DFT results

Pt2Au [I4/mmm, tetragonal]; DFT-r2SCAN; reflectance at a wavelength of 450 nm 64 %; reflectance at a wavelength of 550 nm 69 %; reflectance at a wavelength of 633 nm 73 %; reflectance at a wavelength of 650 nm 73 %
YZrRh [Pnma, orthorhombic]; DFT-r2SCAN; reflectance at a wavelength of 450 nm 46 %; reflectance at a wavelength of 550 nm 43 %; reflectance at a wavelength of 633 nm 48 %; reflectance at a wavelength of 650 nm 49 %
TmNiGe2 [Cmcm]; DFT-r2SCAN; reflectance at a wavelength of 450 nm 48 %; reflectance at a wavelength of 550 nm 48 %; reflectance at a wavelength of 633 nm 49 %; reflectance at a wavelength of 650 nm 49 %
La2Cu2Al [P4/mbm, tetragonal]; DFT-r2SCAN; reflectance at a wavelength of 450 nm 54 %; reflectance at a wavelength of 550 nm 53 %; reflectance at a wavelength of 633 nm 52 %; reflectance at a wavelength of 650 nm 53 %